Calculated properties

| compound | symmetry | method | theoretical band gap [eV] |
|---|---|---|---|
| Hg₂BrCl | #107 | r2SCAN+D4 | 2.54 |
| BaTiSe₂S | #36 | HSE | 0.29 |